Calculated properties

Calculations on PtAu (space group #160) with r2SCAN yield a formation energy of 0.0 eV atom⁻¹.
Calculations on MgMnF4 (space group P21/c) with r2SCAN+U yield a formation energy of -3.4 eV atom⁻¹.
Calculations on YCo<sub>3</sub>Ni<sub>2</sub> (space group #191) with PBE yield a crystallographic density D<sub>x</sub> of 7.73 g/cm3, a ΔE vs. competing phases of 40 meV per atom, a cohesion energy of 4.99 eV atom⁻¹ and an electronic DOS g(E<sub>F</sub>) of 1.30 per eV per atom.
Calculations on Nb<sub>5</sub>BC<sub>4</sub> (space group #63) with r2SCAN yield a total magnetic moment per atom of 0.0 μB/atom.
Calculations on MgSiF<sub>6</sub> (space group #14) with r2SCAN yield a formation energy of -3.6 eV atom⁻¹.
With r2SCAN+U, we obtain for Mn<sub>2</sub>VO<sub>4</sub> (space group #8) a calculated smallest direct band-gap energy E<sub>g</sub>,dir of 0.33 eV.
Calculations on Tl<sub>2</sub>Hf<sub>3</sub>Se<sub>4</sub>Br<sub>6</sub> (space group #148) with HSE06 yield a calculated band-gap energy of 1.2 eV.
Calculations on LiBa<sub>2</sub>AuSb<sub>2</sub> (space group #187) with r2SCAN+rVV10 yield a cell volume per atom of 31 A^3/atom.